Task: estimate the r²SCAN + spin-orbit coupling + Boltzmann transport with a constant mean free path result for HgSr (Pm3̄m) (r2SCAN-optimized geometry) (remark: not checked against measurements).
Answer: [ρ(B) − ρ(0)]/ρ(0) (orbital, B ⊥ J, mean of three axes, Bλ = 100 T nm) 0.86 %, [ρ(B) − ρ(0)]/ρ(0) (orbital, B ⊥ J, mean of three axes, Bλ = 1000 T nm) 29 %, orbital magnetoresistance with field parallel to current (average of three axes, B times mean free path = 100 T nm) 0.18 % and orbital magnetoresistance with field parallel to current (average of three axes, B times mean free path = 1000 T nm) 4.2 %

Q: What does r²SCAN + spin-orbit coupling + Boltzmann transport with a constant mean free path give for InLa₂Si₂ (Pbam) (r2SCAN-relaxed structure, c < a < b) (remark: not checked against measurements)?
A: The [ρ(B) − ρ(0)]/ρ(0) (orbital, B ⊥ J, mean of three axes, Bλ = 100 T nm) is 4.2 %, the [ρ(B) − ρ(0)]/ρ(0) (orbital, B ⊥ J, mean of three axes, Bλ = 1000 T nm) is 91 %, the orbital magnetoresistance with field parallel to current (average of three axes, B times mean free path = 100 T nm) is 1.1 % and the orbital magnetoresistance with field parallel to current (average of three axes, B times mean free path = 1000 T nm) is 13 %.

Q: What does LAK + Boltzmann transport with a constant mean free path give for TiRuP (P-62m) (r2SCAN structure) (remark: not checked against measurements)?
A: The [ρ(B) − ρ(0)]/ρ(0) (orbital, B ⊥ J, mean of three axes, Bλ = 100 T nm) is 2.2 %, the [ρ(B) − ρ(0)]/ρ(0) (orbital, B ⊥ J, mean of three axes, Bλ = 1000 T nm) is 52 %, the orbital magnetoresistance with field parallel to current (average of three axes, B times mean free path = 100 T nm) is 1.0 % and the orbital magnetoresistance with field parallel to current (average of three axes, B times mean free path = 1000 T nm) is 23 %.

Q: What does PBEsol + Boltzmann transport with a constant mean free path give for Cu₂InY₂ (P4/mbm) (r2SCAN-optimized geometry) (remark: not checked against measurements)?
A: The [ρ(B) − ρ(0)]/ρ(0) (orbital, B ⊥ J, mean of three axes, Bλ = 100 T nm) is 3.2 %, the [ρ(B) − ρ(0)]/ρ(0) (orbital, B ⊥ J, mean of three axes, Bλ = 1000 T nm) is 47 %, the orbital magnetoresistance with field parallel to current (average of three axes, B times mean free path = 100 T nm) is 1.2 % and the orbital magnetoresistance with field parallel to current (average of three axes, B times mean free path = 1000 T nm) is 17 %.

Q: What does r²SCAN + spin-orbit coupling + Boltzmann transport with a constant mean free path give for alpha-HgNa (r2SCAN-relaxed structure, c < a < b) (remark: not checked against measurements)?
A: The [ρ(B) − ρ(0)]/ρ(0) (orbital, B ⊥ J, mean of three axes, Bλ = 100 T nm) is 2.6 %, the [ρ(B) − ρ(0)]/ρ(0) (orbital, B ⊥ J, mean of three axes, Bλ = 1000 T nm) is 65 %, the orbital magnetoresistance with field parallel to current (average of three axes, B times mean free path = 100 T nm) is 1.1 % and the orbital magnetoresistance with field parallel to current (average of three axes, B times mean free path = 1000 T nm) is 19 %.

Task: estimate the r²SCAN + Boltzmann transport with a constant mean free path result for Hg₁₁K₃ (Immm) (structure optimized with r2SCAN, axes chosen so that c > b > a) (remark: not checked against measurements).
Answer: [ρ(B) − ρ(0)]/ρ(0) (orbital, B ⊥ J, mean of three axes, Bλ = 100 T nm) 7.2 %, [ρ(B) − ρ(0)]/ρ(0) (orbital, B ⊥ J, mean of three axes, Bλ = 1000 T nm) 130 %, orbital magnetoresistance with field parallel to current (average of three axes, B times mean free path = 100 T nm) 4.0 % and orbital magnetoresistance with field parallel to current (average of three axes, B times mean free path = 1000 T nm) 47 %

Q: What does LAK + Boltzmann transport with a constant mean free path give for La₃Sb₅Ti (P6₃/mcm) (r2SCAN-optimized geometry) (remark: not checked against measurements; without dispersion, so weakly bound layers or chains may lie too far apart)?
A: The [ρ(B) − ρ(0)]/ρ(0) (orbital, B ⊥ J, mean of three axes, Bλ = 100 T nm) is 3.4 %, the [ρ(B) − ρ(0)]/ρ(0) (orbital, B ⊥ J, mean of three axes, Bλ = 1000 T nm) is 56 %, the orbital magnetoresistance with field parallel to current (average of three axes, B times mean free path = 100 T nm) is 2.3 % and the orbital magnetoresistance with field parallel to current (average of three axes, B times mean free path = 1000 T nm) is 31 %.

Task: estimate the LAK + Boltzmann transport with a constant mean free path result for H₂Na₂Pd (I4/mmm) (r2SCAN-optimized geometry) (remark: not checked against measurements).
Answer: [ρ(B) − ρ(0)]/ρ(0) (orbital, B ⊥ J, mean of three axes, Bλ = 100 T nm) 3.0 %, [ρ(B) − ρ(0)]/ρ(0) (orbital, B ⊥ J, mean of three axes, Bλ = 1000 T nm) 140 %, orbital magnetoresistance with field parallel to current (average of three axes, B times mean free path = 100 T nm) 1.0 % and orbital magnetoresistance with field parallel to current (average of three axes, B times mean free path = 1000 T nm) 8.9 %

Task: estimate the r²SCAN + Boltzmann transport with a constant mean free path result for LaNiC2 (Amm2) (r2SCAN structure, axes a < b < c) (remark: not checked against measurements).
Answer: [ρ(B) − ρ(0)]/ρ(0) (orbital, B ⊥ J, mean of three axes, Bλ = 100 T nm) 0.39 %, [ρ(B) − ρ(0)]/ρ(0) (orbital, B ⊥ J, mean of three axes, Bλ = 1000 T nm) 23 %, orbital magnetoresistance with field parallel to current (average of three axes, B times mean free path = 100 T nm) 0.27 % and orbital magnetoresistance with field parallel to current (average of three axes, B times mean free path = 1000 T nm) 15 %

Task: estimate the r²SCAN + Boltzmann transport with a constant mean free path result for CaIn (I4/mmm) (r2SCAN-optimized geometry) (remark: not checked against measurements).
Answer: [ρ(B) − ρ(0)]/ρ(0) (orbital, B ⊥ J, mean of three axes, Bλ = 100 T nm) 1.6 %, [ρ(B) − ρ(0)]/ρ(0) (orbital, B ⊥ J, mean of three axes, Bλ = 1000 T nm) 33 %, orbital magnetoresistance with field parallel to current (average of three axes, B times mean free path = 100 T nm) 0.72 % and orbital magnetoresistance with field parallel to current (average of three axes, B times mean free path = 1000 T nm) 11 %

Q: What does PBEsol + Boltzmann transport with a constant mean free path give for Al₂Pd₅Y (I4/mmm) (r2SCAN-optimized geometry) (remark: not checked against measurements)?
A: The [ρ(B) − ρ(0)]/ρ(0) (orbital, B ⊥ J, mean of three axes, Bλ = 100 T nm) is 0.81 %, the [ρ(B) − ρ(0)]/ρ(0) (orbital, B ⊥ J, mean of three axes, Bλ = 1000 T nm) is 29 %, the orbital magnetoresistance with field parallel to current (average of three axes, B times mean free path = 100 T nm) is 0.33 % and the orbital magnetoresistance with field parallel to current (average of three axes, B times mean free path = 1000 T nm) is 10 %.

Q: What does LAK + Boltzmann transport with a constant mean free path give for LaIr2 (Fd-3m) (r2SCAN structure) (remark: not checked against measurements)?
A: The [ρ(B) − ρ(0)]/ρ(0) (orbital, B ⊥ J, mean of three axes, Bλ = 100 T nm) is 2.8 %, the [ρ(B) − ρ(0)]/ρ(0) (orbital, B ⊥ J, mean of three axes, Bλ = 1000 T nm) is 62 %, the orbital magnetoresistance with field parallel to current (average of three axes, B times mean free path = 100 T nm) is 0.79 % and the orbital magnetoresistance with field parallel to current (average of three axes, B times mean free path = 1000 T nm) is 11 %.

Q: What does r²SCAN + spin-orbit coupling + Boltzmann transport with a constant mean free path give for BNbRu (Pmma) (r2SCAN-relaxed structure, b < c < a) (remark: not checked against measurements)?
A: The [ρ(B) − ρ(0)]/ρ(0) (orbital, B ⊥ J, mean of three axes, Bλ = 100 T nm) is 1.9 %, the [ρ(B) − ρ(0)]/ρ(0) (orbital, B ⊥ J, mean of three axes, Bλ = 1000 T nm) is 58 %, the orbital magnetoresistance with field parallel to current (average of three axes, B times mean free path = 100 T nm) is 0.59 % and the orbital magnetoresistance with field parallel to current (average of three axes, B times mean free path = 1000 T nm) is 9.9 %.

Q: What does LAK + Boltzmann transport with a constant mean free path give for H₂PdZr₂ (I4/mmm) (r2SCAN-optimized geometry) (remark: not checked against measurements)?
A: The [ρ(B) − ρ(0)]/ρ(0) (orbital, B ⊥ J, mean of three axes, Bλ = 100 T nm) is 1.2 %, the [ρ(B) − ρ(0)]/ρ(0) (orbital, B ⊥ J, mean of three axes, Bλ = 1000 T nm) is 38 %, the orbital magnetoresistance with field parallel to current (average of three axes, B times mean free path = 100 T nm) is 0.50 % and the orbital magnetoresistance with field parallel to current (average of three axes, B times mean free path = 1000 T nm) is 12 %.

Task: estimate the PBEsol + Boltzmann transport with a constant mean free path result for ZrBi2 (Pnnm) (r2SCAN structure, axes c < a < b) (remark: not checked against measurements; without dispersion, so weakly bound layers or chains may lie too far apart).
Answer: [ρ(B) − ρ(0)]/ρ(0) (orbital, B ⊥ J, mean of three axes, Bλ = 100 T nm) 5.6 %, [ρ(B) − ρ(0)]/ρ(0) (orbital, B ⊥ J, mean of three axes, Bλ = 1000 T nm) 120 %, orbital magnetoresistance with field parallel to current (average of three axes, B times mean free path = 100 T nm) 2.0 % and orbital magnetoresistance with field parallel to current (average of three axes, B times mean free path = 1000 T nm) 17 %

Q: What does PBEsol + Boltzmann transport with a constant mean free path give for rock-salt LuTe (Fm-3m) (r2SCAN structure) (remark: not checked against measurements; without dispersion, so weakly bound layers or chains may lie too far apart; the lattice has imaginary phonons at 295 K in one or more functionals)?
A: The [ρ(B) − ρ(0)]/ρ(0) (orbital, B ⊥ J, mean of three axes, Bλ = 100 T nm) is 0.86 %, the [ρ(B) − ρ(0)]/ρ(0) (orbital, B ⊥ J, mean of three axes, Bλ = 1000 T nm) is 15 %, the orbital magnetoresistance with field parallel to current (average of three axes, B times mean free path = 100 T nm) is 0.44 % and the orbital magnetoresistance with field parallel to current (average of three axes, B times mean free path = 1000 T nm) is 2.6 %.

Q: What does LAK + Boltzmann transport with a constant mean free path give for fcc La (Fm-3m) (r2SCAN structure) (remark: not checked against measurements; the structure isn't fully relaxed; the lattice has imaginary phonons at 295 K in one or more functionals)?
A: The [ρ(B) − ρ(0)]/ρ(0) (orbital, B ⊥ J, mean of three axes, Bλ = 100 T nm) is 1.1 %, the [ρ(B) − ρ(0)]/ρ(0) (orbital, B ⊥ J, mean of three axes, Bλ = 1000 T nm) is 33 %, the orbital magnetoresistance with field parallel to current (average of three axes, B times mean free path = 100 T nm) is 0.77 % and the orbital magnetoresistance with field parallel to current (average of three axes, B times mean free path = 1000 T nm) is 19 %.

Q: What does r²SCAN + Boltzmann transport with a constant mean free path give for Ni3Si (Pm-3m) (r2SCAN structure) (remark: not checked against measurements)?
A: The [ρ(B) − ρ(0)]/ρ(0) (orbital, B ⊥ J, mean of three axes, Bλ = 100 T nm) is 0.70 %, the [ρ(B) − ρ(0)]/ρ(0) (orbital, B ⊥ J, mean of three axes, Bλ = 1000 T nm) is 32 %, the orbital magnetoresistance with field parallel to current (average of three axes, B times mean free path = 100 T nm) is 0.080 % and the orbital magnetoresistance with field parallel to current (average of three axes, B times mean free path = 1000 T nm) is 1.6 %.

Q: What does PBEsol + Boltzmann transport with a constant mean free path give for AuGeY (P6₃mc) (r2SCAN-optimized geometry) (remark: not checked against measurements)?
A: The [ρ(B) − ρ(0)]/ρ(0) (orbital, B ⊥ J, mean of three axes, Bλ = 100 T nm) is 2.5 %, the [ρ(B) − ρ(0)]/ρ(0) (orbital, B ⊥ J, mean of three axes, Bλ = 1000 T nm) is 98 %, the orbital magnetoresistance with field parallel to current (average of three axes, B times mean free path = 100 T nm) is 0.56 % and the orbital magnetoresistance with field parallel to current (average of three axes, B times mean free path = 1000 T nm) is 10 %.

Q: What does PBEsol + Boltzmann transport with a constant mean free path give for MoPt2 (Immm) (r2SCAN structure, axes a < b < c) (remark: not checked against measurements; the lattice has imaginary phonons at 295 K in one or more functionals)?
A: The [ρ(B) − ρ(0)]/ρ(0) (orbital, B ⊥ J, mean of three axes, Bλ = 100 T nm) is 0.87 %, the [ρ(B) − ρ(0)]/ρ(0) (orbital, B ⊥ J, mean of three axes, Bλ = 1000 T nm) is 28 %, the orbital magnetoresistance with field parallel to current (average of three axes, B times mean free path = 100 T nm) is 0.41 % and the orbital magnetoresistance with field parallel to current (average of three axes, B times mean free path = 1000 T nm) is 14 %.

Task: estimate the HSE06 + Boltzmann transport with a constant mean free path result for Li₅Tl₂ (R3̄m) (r2SCAN-optimized geometry) (remark: not checked against measurements).
Answer: [ρ(B) − ρ(0)]/ρ(0) (orbital, B ⊥ J, mean of three axes, Bλ = 100 T nm) 1.3 %, [ρ(B) − ρ(0)]/ρ(0) (orbital, B ⊥ J, mean of three axes, Bλ = 1000 T nm) 38 %, orbital magnetoresistance with field parallel to current (average of three axes, B times mean free path = 100 T nm) 0.51 % and orbital magnetoresistance with field parallel to current (average of three axes, B times mean free path = 1000 T nm) 16 %

Q: What does LAK + Boltzmann transport with a constant mean free path give for InNi₂Ti₂ (P4₂/mnm) (r2SCAN-optimized geometry) (remark: not checked against measurements)?
A: The [ρ(B) − ρ(0)]/ρ(0) (orbital, B ⊥ J, mean of three axes, Bλ = 100 T nm) is 2.0 %, the [ρ(B) − ρ(0)]/ρ(0) (orbital, B ⊥ J, mean of three axes, Bλ = 1000 T nm) is 35 %, the orbital magnetoresistance with field parallel to current (average of three axes, B times mean free path = 100 T nm) is 1.4 % and the orbital magnetoresistance with field parallel to current (average of three axes, B times mean free path = 1000 T nm) is 19 %.

Task: estimate the HSE06 + Boltzmann transport with a constant mean free path result for Pb₃Pd₅ (C2/c) (DFT structure at the r2SCAN level, a axis longest and c shortest) (remark: not checked against measurements).
Answer: [ρ(B) − ρ(0)]/ρ(0) (orbital, B ⊥ J, mean of three axes, Bλ = 100 T nm) 6.3 %, [ρ(B) − ρ(0)]/ρ(0) (orbital, B ⊥ J, mean of three axes, Bλ = 1000 T nm) 130 %, orbital magnetoresistance with field parallel to current (average of three axes, B times mean free path = 100 T nm) 3.5 % and orbital magnetoresistance with field parallel to current (average of three axes, B times mean free path = 1000 T nm) 48 %

Task: estimate the HSE06 + Boltzmann transport with a constant mean free path result for LaNi₉Si₂ (I4₁/amd) (r2SCAN-optimized geometry) (remark: not checked against measurements).
Answer: [ρ(B) − ρ(0)]/ρ(0) (orbital, B ⊥ J, mean of three axes, Bλ = 100 T nm) 3.7 %, [ρ(B) − ρ(0)]/ρ(0) (orbital, B ⊥ J, mean of three axes, Bλ = 1000 T nm) 73 %, orbital magnetoresistance with field parallel to current (average of three axes, B times mean free path = 100 T nm) 1.8 % and orbital magnetoresistance with field parallel to current (average of three axes, B times mean free path = 1000 T nm) 21 %

Q: What does r²SCAN + Boltzmann transport with a constant mean free path give for Ba3Hg10In (Immm) (r2SCAN structure, axes a < b < c) (remark: not checked against measurements)?
A: The [ρ(B) − ρ(0)]/ρ(0) (orbital, B ⊥ J, mean of three axes, Bλ = 100 T nm) is 6.0 %, the [ρ(B) − ρ(0)]/ρ(0) (orbital, B ⊥ J, mean of three axes, Bλ = 1000 T nm) is 130 %, the orbital magnetoresistance with field parallel to current (average of three axes, B times mean free path = 100 T nm) is 3.3 % and the orbital magnetoresistance with field parallel to current (average of three axes, B times mean free path = 1000 T nm) is 40 %.

Task: estimate the r²SCAN + Boltzmann transport with a constant mean free path result for copper(I) phosphide (Cu₃P) (P3̄m1) (r2SCAN-optimized geometry) (remark: not checked against measurements; the lattice has imaginary phonons at 295 K in one or more functionals).
Answer: [ρ(B) − ρ(0)]/ρ(0) (orbital, B ⊥ J, mean of three axes, Bλ = 100 T nm) 0.93 %, [ρ(B) − ρ(0)]/ρ(0) (orbital, B ⊥ J, mean of three axes, Bλ = 1000 T nm) 32 %, orbital magnetoresistance with field parallel to current (average of three axes, B times mean free path = 100 T nm) 0.38 % and orbital magnetoresistance with field parallel to current (average of three axes, B times mean free path = 1000 T nm) 13 %

Q: What does r²SCAN + Boltzmann transport with a constant mean free path give for BiPd (P2₁/c) (r2SCAN cell and atomic positions, with b > c > a) (remark: not checked against measurements)?
A: The [ρ(B) − ρ(0)]/ρ(0) (orbital, B ⊥ J, mean of three axes, Bλ = 100 T nm) is 3.6 %, the [ρ(B) − ρ(0)]/ρ(0) (orbital, B ⊥ J, mean of three axes, Bλ = 1000 T nm) is 63 %, the orbital magnetoresistance with field parallel to current (average of three axes, B times mean free path = 100 T nm) is 2.0 % and the orbital magnetoresistance with field parallel to current (average of three axes, B times mean free path = 1000 T nm) is 32 %.

Task: estimate the PBEsol + Boltzmann transport with a constant mean free path result for WBe12 (I4/mmm) (r2SCAN structure) (remark: not checked against measurements).
Answer: [ρ(B) − ρ(0)]/ρ(0) (orbital, B ⊥ J, mean of three axes, Bλ = 100 T nm) 3.2 %, [ρ(B) − ρ(0)]/ρ(0) (orbital, B ⊥ J, mean of three axes, Bλ = 1000 T nm) 73 %, orbital magnetoresistance with field parallel to current (average of three axes, B times mean free path = 100 T nm) 1.4 % and orbital magnetoresistance with field parallel to current (average of three axes, B times mean free path = 1000 T nm) 19 %

Q: What does LAK + Boltzmann transport with a constant mean free path give for D023 zirconium trialuminide (r2SCAN-optimized geometry) (remark: not checked against measurements)?
A: The [ρ(B) − ρ(0)]/ρ(0) (orbital, B ⊥ J, mean of three axes, Bλ = 100 T nm) is 1.1 %, the [ρ(B) − ρ(0)]/ρ(0) (orbital, B ⊥ J, mean of three axes, Bλ = 1000 T nm) is 41 %, the orbital magnetoresistance with field parallel to current (average of three axes, B times mean free path = 100 T nm) is 0.54 % and the orbital magnetoresistance with field parallel to current (average of three axes, B times mean free path = 1000 T nm) is 19 %.

Task: estimate the HSE06 + Boltzmann transport with a constant mean free path result for BaIr₂P₂ (I4/mmm) (r2SCAN-optimized geometry) (remark: not checked against measurements).
Answer: [ρ(B) − ρ(0)]/ρ(0) (orbital, B ⊥ J, mean of three axes, Bλ = 100 T nm) 0.55 %, [ρ(B) − ρ(0)]/ρ(0) (orbital, B ⊥ J, mean of three axes, Bλ = 1000 T nm) 23 %, orbital magnetoresistance with field parallel to current (average of three axes, B times mean free path = 100 T nm) 0.26 % and orbital magnetoresistance with field parallel to current (average of three axes, B times mean free path = 1000 T nm) 11 %

Q: What does LAK + Boltzmann transport with a constant mean free path give for SeTa₂ (P4/nmm) (r2SCAN-optimized geometry) (remark: not checked against measurements; without dispersion, so weakly bound layers or chains may lie too far apart)?
A: The [ρ(B) − ρ(0)]/ρ(0) (orbital, B ⊥ J, mean of three axes, Bλ = 100 T nm) is 2.6 %, the [ρ(B) − ρ(0)]/ρ(0) (orbital, B ⊥ J, mean of three axes, Bλ = 1000 T nm) is 78 %, the orbital magnetoresistance with field parallel to current (average of three axes, B times mean free path = 100 T nm) is 0.77 % and the orbital magnetoresistance with field parallel to current (average of three axes, B times mean free path = 1000 T nm) is 19 %.

Q: What does r²SCAN + spin-orbit coupling + Boltzmann transport with a constant mean free path give for Bi₂Hf (Pnnm) (r2SCAN-relaxed structure, c < a < b) (remark: not checked against measurements; without dispersion, so weakly bound layers or chains may lie too far apart)?
A: The [ρ(B) − ρ(0)]/ρ(0) (orbital, B ⊥ J, mean of three axes, Bλ = 100 T nm) is 3.3 %, the [ρ(B) − ρ(0)]/ρ(0) (orbital, B ⊥ J, mean of three axes, Bλ = 1000 T nm) is 94 %, the orbital magnetoresistance with field parallel to current (average of three axes, B times mean free path = 100 T nm) is 0.87 % and the orbital magnetoresistance with field parallel to current (average of three axes, B times mean free path = 1000 T nm) is 9.0 %.